Calculated properties

rev-vdW-DF2 on r2SCAN+rVV10 geometries gives one H2 molecule in amorphous GeSe network (bottleneck of one cell, d(center–nearest atom) = 2.4 Å in the unperturbed host, guest–host d_min = 2.49 Å for H···Se) (remark: not checked against measurements; a learned potential made the glass; the top is approximate, as no saddle converged) a permeation barrier (highest point on the lowest-barrier path through the glass, relative to the free gas) of 0.31 eV and a percolation barrier for diffusion through the glass, measured from the deepest site of 0.45 eV.

DFT-PBEsol predicts that polar orthorhombic (Pca21) ZrO2 with Be on 3.12% of the cation sites and compensating vacancies on 1.56% of the O sites (clamped to the polar phase's (001) plane at -2% biaxial strain, in its own lowest orientation, one quasi-random Zr31BeO63 cell) (remark: not checked against measurements) has a relative energy (polar Pca2_1 film = 0) of -20.5 meV per formula unit.

optB88-vdW//rev-vdW-DF2 gives Ru(dmpd) adsorbed on Ru(10-15) precovered with 13.3 O per nm² (1.35 nm² cell, dmpd: 2,4-dimethylpentadienyl) (remark: the same calculation in rev-vdW-DF2 missed its lab check on clean surfaces; the search may have missed a lower arrangement of the layer) a formation energy with Ru(s), CH₄(g) and H₂(g) as reference states of 5.53 eV.

binary-encounter-Bethe (BEB) theory on G0W0 levels//ωB97X-D3(BJ) gives gaseous ZrFCl2 (name: dichlorofluorozirconium) (remark: not checked against measurements) a total EI cross section (70 eV) of 12.2 Å², a total EI cross section (100 eV) of 11.9 Å², a total EI cross section (200 eV) of 9.52 Å², a total EI cross section (500 eV) of 5.63 Å² and a total EI cross section (1000 eV) of 3.43 Å².

RPBE//r2SCAN+rVV10 gives the etch step (*Si)(*SiH)2SiF + HF(g) + H2O(g) → (*Si)(*SiH)SiF2 + *SiH2 + H2O(g) (HF breaking the Si-Si chain bond, with H2O as the proton's relay) on Si(110), with one H on each top Si atom (1.25 nm² cell) (remark: r2SCAN+rVV10 missed its lab check on barriers; a lower path may exist) an activation barrier relative to the adsorbed reactants of 2.16 eV, a transition-state energy relative to the separated reactants of 1.78 eV and a reverse activation barrier with respect to the adsorbed final state of 1.57 eV.

rev-vdW-DF2 predicts that surface-bound atomic phosphorus on molybdenum (111) (1.9 × 10¹⁴ P atoms/cm², lowest-energy position) has a lowest of the three vibrational frequencies of P (host atoms fixed) of 120 cm-1, a ν_mid(P) (middle of 3 modes, fixed host) of 125 cm-1 and a highest of the three P normal-mode frequencies in a rigid host of 282 cm-1.

DFT-r2SCAN gives a Zn atom (bonded to 4 O; 3.31 Å from the defect) at an O vacancy (charge +2; the missing O was bonded to 1 Ga and 2 Zn; nearest metals Zn at 2.3 Å, Zn at 2.6 Å, Ga at 2.9 Å, Zn at 3.1 Å and Zn at 3.1 Å) in amorphous Ga-Zn oxide (Ga:Zn = 1:2) (remark: such values missed their lab check; a learned potential made the glass) a ⁶⁷Zn NMR quadrupolar coupling parameter C_Q of 19.1 MHz and an electric field gradient asymmetry parameter of 0.28.

BEEF-vdW on rev-vdW-DF2 geometries gives an ordered monolayer of the thiol C18H38S (R-SH → RS* + ½ H2, R = octadecyl) on clean (100) facet of TiC (1-molecule cell, 3.57 molecules/nm²) (remark: not checked against measurements) a ΔE_rxn per molecule (vs uncoated surface + gas, negative if favourable) of -1.67 eV and a work function of the unfunctionalized surface of 4.65 eV.

DD-r2SCAN predicts that the point defect V_{Y} in cubic Y₂O₃ in Ia3̄ (Y site in a shell of 6 O, mean radius 2.28 Å, charge states +1 and 0 with net moments of 2 μB and 1 μB respectively) has a generalized coordinate change ΔQ, charge states +1/0 of 2.75 amu^½ Å and a largest single-atom relaxation between charge states +1 and 0 of 0.18 Å.

DFT-HSE06 predicts that the S_{N}-Li_{Ga} associate in wurtzite GaN (charge 0, spin 1/2, about Cs symmetry, nucleus: Ga with 4 N at 1.94 to 1.95 Å, 3.52 Å from the atom with the most spin) has a ⁶⁹Ga quadrupole coupling constant of 1.98 MHz, an asymmetry parameter η of 0.83, a local spin population from Voronoi analysis of -0.002 electrons, a spin-up minus spin-down s occupation in the atom's PAW sphere of -0.001 electrons and an integrated p spin density inside the atomic PAW sphere of -0.001 electrons.

r2SCAN+rVV10 gives the etch step (*N)2(*NH)SiF + HCl(g) → (*N)(*NH)SiClF + *NH (HCl breaking the Si-N back bond (to *N)) on amorphous Si3N4 with 4.3 F and 4.3 NH per nm² (at the Si that starts bonded to F at 1.59, N at 1.69, N at 1.80 and N at 1.84 Å, whose 1.80 Å bond breaks, 1.16 nm² cell) (remark: one patch of a glass that a learned potential made; one site of one small amorphous model; the surface is metastable, as it has a lower form) a vacuum-referenced highest occupied eigenvalue of the slab prior to the step of -6.24 eV, a LUMO level of the slab before the etch step (E_vac = 0) of -2.20 eV, a difference in outward supercell dipole between the transition state and the starting surface (TS minus surface) of -0.50 e Å and a TS Hirshfeld charge (reacting N atom) of -0.24 e.

PBE0-D4//rev-vdW-DF2 gives solid Ni(thd)2(tmeda) (molecular crystal, space group P21/c, 4 formula units per primitive cell) (remark: the same calculation in rev-vdW-DF2 missed its lab check on differences between like compounds) a ΔE_sub (static, no vibrations) of 113.7 kJ/mol, a molar enthalpy of sublimation at T = 298 K, taken as the electronic sublimation energy minus 2RT of 108.8 kJ/mol and a D4 dispersion contribution to the static sublimation energy of 139.2 kJ/mol.

DFT-r2SCAN predicts that an O vacancy with added N near the interface of monoclinic HfO2(001) on amorphous SiO2 (0.6 Å into the amorphous SiO2 from interface 1) (remark: one site in one model; the defect moves or rebonds away from this site; includes a wider rearrangement of the stack; the same calculation in HSE06 missed its lab check) has a Fermi level above the monoclinic HfO₂ VBM at which charge states +1 and -1 have equal formation energy of 1.93 eV.

RPBE ΔSCF on r2SCAN+rVV10 geometries gives a Ga atom (in C4H10Ga; bonded to 2 C, and to 3 Al of the surface) of reacted GaEt3 (split into C4H10Ga (on Al) and C2H5 (on Al)) on Al(111) (clean surface) (adsorbate coverage of 0.91 per nm²) (remark: not checked against measurements; other products may be lower) a ΔBE(Ga 2p3/2) + Φ(adsorbate-free surface), relative to Ga coordinated to 3 C in gaseous GaEt3 of -2.54 eV.

B3LYP-D4/C-PCM gives the first transition state in the aqueous cleavage of the Si-O bond of Si(C6H5)(OH)2-OSiH3 (a cluster model of a low-k film or a silane's monolayer) by H3PO4 (3 further explicit waters, etchant at 1 mol/L, associative path; at this point: Si-O forms) a d(Si–O) for the bond to the leaving group of 1.676 Å, an absolute value of the imaginary frequency of 75 cm-1, an interatomic distance r(Si-O) for the developing bond of 2.320 Å and an angle between the forming bond and the leaving-group bond of 174 deg.

BEEF-vdW on rev-vdW-DF2 geometries gives an ordered monolayer of the thiol C10H5F17S (R-SH → RS* + H*, R = 1H,1H,2H,2H-perfluorodecyl, H* on a surface anion) on bare tetragonal SrTiO3(001), SrO-ended (remark: this kind of calculation missed its lab check) a surface coverage that minimizes the energy per molecule (out of 1.65, 2.2 and 3.3) of 1.65 molecules/nm².

RPBE//r2SCAN+rVV10 predicts that the etch step *Ga + *AsH2 + HBr(g) → *Ga-Br + AsH3(g) (HBr turning AsH2 into AsH3, with its Br going to Ga; once the site has reacted with 2 HBr) on bare (110)-oriented In₀.₅Ga₀.₅As substrate (periodic slab with a lateral area of 1.46 nm²) (remark: not checked against measurements; a better way to the gas may need less; a higher saddle may lie on the way; a lower path may exist; includes a rearrangement after desorption; the alloy is an ordered stand-in) has a largest forward energy span between any two states of the reaction profile, including desorption of 0.63 eV.

optB88-vdW on rev-vdW-DF2 geometries gives an ordered monolayer of the sulfonic acid C8H18O3S (R-SO3H → RSO3* + H*, R = octyl, H* on a surface anion) on bare rutile GeO₂(110) (remark: not checked against measurements; sensitive to the slab's thickness; a small difference, which magnifies errors) a differential reaction energy per molecule from 2.80 to 3.74 molecules/nm² (negative = favorable) of -1.9 eV.

HSE06 on r2SCAN geometries gives an In atom (bonded to 5 O; 3.57 Å from the defect) at interstitial H (charge -1; as a hydroxyl; nearest metals Zn at 2.4 Å, Zn at 2.5 Å, In at 2.7 Å, In at 2.8 Å and In at 3.0 Å) in In-Zn-O in the amorphous phase (In:Zn at. ratio 2:1) (remark: such values missed their lab check, which had only other elements; a learned potential made the glass; metals trap two of the electrons, and in HSE06 such forms are almost never as stable as charge +1; includes a lasting rearrangement of the glass) a QCC C_Q for In-115 of 332 MHz.

RPBE//r2SCAN+rVV10 predicts that the reaction W(CO)6 → W(CO)5* + CO* (dissociative adsorption) on bare TiN(100) (1.16 nm² cell) (remark: r2SCAN+rVV10 missed its lab check on barriers; a higher saddle may lie on the way; its electronic state is in doubt; the saddle covers only a later part of the step; the saddle may be that of another motion) has an activation barrier from the start of the path of 0.05 eV, a transition-state energy relative to the separated reactants of 0.79 eV and an overall reaction barrier, maximum energy rise from any state to a subsequent state of 0.79 eV.

DFT-r2SCAN gives cleavage along the (211) plane of BeCu in Pm3̄m (cleaved between atomic layers 1.09 Å apart, each surface terminated by both Cu and Be) a decohesion stress at 1.4 Å opening without atomic relaxation of 18.4 GPa, a decohesion stress at 1.9 Å opening without atomic relaxation of 10.5 GPa, a decohesion stress at 2.6 Å opening without atomic relaxation of 4.03 GPa and a decohesion stress at 3.6 Å opening without atomic relaxation of 1.06 GPa.

transition-state theory on r2SCAN+rVV10 predicts that one Ne atom on free-standing monolayer 1H-MoS2 with a vacancy of one Mo and three of its S neighbours (cut from the upper face) (remark: not checked against measurements; the defect has reconstructed, with an atom moved to another site; rough, by a factor of ten or more; no tunnelling) has a base-10 logarithm of the membrane-crossing rate per opening in s⁻¹ from the gas phase at 1 bar and 25 °C of -37.9, a log10 of the permeation rate prefactor (s⁻¹ per pore, from the gas phase at 1 bar, 25 °C) of 6.1, a base-10 logarithm of the membrane-crossing rate per opening in s⁻¹ from the gas phase at 1 bar and 400 °C of -13.2 and a log10 of the permeation rate prefactor (s⁻¹ per pore, from the gas phase at 1 bar, 400 °C) of 6.3.

r2SCAN+rVV10 with HSE06 band edges gives the point defect Bi_{S} in 1T-HfS₂ (remark: a charge may not be stable; such peaks were too low in GaN; this method missed its lab check on levels) an emission maximum assuming radiative hole capture by a center of charge -1 of 0.93 eV.

rev-vdW-DF2 predicts that the reaction SiH2CH3* → CH3* + SiH2* on Mo/Si-terminated tetragonal MoSi2(110) (remark: not checked against measurements) has a ΔrE for separately adsorbed species of 0.20 eV.

ωB97M-V//r2SCAN+rVV10 predicts that the etch step *HfF + HF(g) → *HfF-F + H (on 1 O), where F is shared with Hf (HF splitting its H-F bond; once the site has reacted with 1 HF) on clean surface of amorphous HfO₂ (lateral cell area of 1.19 nm²) (remark: not checked against measurements; one patch of a glass that a learned potential made) has a reactant adsorption energy before reaction (negative means binding) of -0.57 eV and an E(product) − E(separated reactants) of -0.53 eV.

DFT-HSE06 predicts that an N vacancy plus H close to the interface between Al₂O₃ and the (0001) face of GaN (4.1 Å inside GaN from interface 1, Al₂O₃/GaN on the (0001) Ga face) (remark: one site in one model; the passivant doesn't stay bonded at the defect; its depth differs with its charge; this method missed its lab check) has an A_iso(69Ga) of the atom with the highest spin population, q = +3 of 280.6 MHz.

PBEsol ΔSCF on r2SCAN+rVV10 geometries gives a Si atom (in Cl5Si2; bonded to 2 Cl and Si, and to O of the surface) of the adsorbed product of the step O-H* + Si2Cl6 → O-Si(SiCl3)Cl2* + HCl (SiCl3 = trichlorosilyl) on hydroxylated anatase TiO2(001), with 4.7 terminal OH per nm² (coverage 0.78 per nm²) (remark: its lab check passed, but had no case like this; the real surface's full reconstruction is left out; the product may have lower forms) a Si 2p3/2 binding energy (referenced to the vacuum level of the adsorbate-free surface, calibrated to one measured line) of 107.59 eV.

PBEsol + non-self-consistent spin-orbit coupling on rescaled r2SCAN geometries gives a freestanding NW (wire axis ∥ [0001], D = 0.65 nm) of Re in P6₃/mmc (10 atoms/cell) an electronic density of states at the Fermi energy, N(EF) of 0.944 states/(eV atom).

r2SCAN + T-matrix and Boltzmann transport predicts that the point defect Cu_{Mg} in MgO in Fm3̄m (charge 0, 1 unpaired e⁻, defect conc. 1E20/cm³) (remark: this method missed its lab check; leaves out scattering by the defect's spin or reorientation) has a phonon thermal conductivity kph at 300 K for a Casimir length of 20 nm of 17.4 W/(m K), a phonon thermal conductivity kph at 300 K for a Casimir length of 100 nm of 26.7 W/(m K) and a phonon thermal conductivity kph at 300 K for a Casimir length of 1000 nm of 35.0 W/(m K).

HSE06 ΔSCF on r2SCAN+rVV10 geometries gives a surface O atom (bonded to Al, and to Si of the adsorbate; level with the adsorbate-free surface's top heavy atom) beside intact adsorbed SiH2Cl2 on AlN(0001) surface with 3/4 of the topmost Al atoms terminated by OH and the remaining 1/4 by H₂O (adsorbate coverage of 1.00 per nm²) (remark: its lab check passed, but had no case like this; the slab has an unscreened polarization field; the surface is metastable, as it has a lower form; the slab's own field lowers the top's lines by roughly 0.55 eV against the substrate's; at best metastable, as a reacted form is lower; a bond of the surface opens) an O 1s binding energy (referenced to the vacuum level of the adsorbate-free surface, calibrated to one measured line) of 535.43 eV.

binary-encounter-Bethe (BEB) theory on G0W0 levels//ωB97X-D3(BJ) predicts that gaseous PtCl2(CO) (name: carbonyldichloroplatinum) (remark: not checked against measurements) has a total electron ionization (EI) cross-section maximum of 15.6 Å² and an electron energy at the peak of the ionisation cross section of 76 eV.

HSE06 ΔSCF on r2SCAN geometries gives an O atom (neighbours Zn at 1.86 Å (which has 3 O), Zn at 1.99 Å (4 O), Zn at 2.05 Å (4 O), Zn at 2.08 Å (5 O); 4.0 Å from the defect) at interstitial H (charge -1; as H on metal; nearest metals Zn at 1.6 Å, Zn at 1.7 Å, Zn at 3.1 Å, Zn at 3.5 Å and Ga at 3.5 Å) in Ga-Zn-O in the amorphous phase (Ga:Zn at. ratio 1:5) (remark: not checked against measurements; a learned potential made the glass; usually not the lowest form at this charge; includes a lasting rearrangement of the glass; without the cell's charged background, about 0.2 eV higher per unit of positive charge) an O 1s binding energy relative to the average for oxygen in the defect-free film of 0.01 eV.